vdW-DF2 gives PbTa2O6 in C2/m an electron band mass of 1.13 m_e. optB88-vdW gives Pb2AlNbO6 in P4/mmm (remark: doubtful: it includes the strain energy of another functional's geometry) a formation enthalpy of -2.42 eV/atom.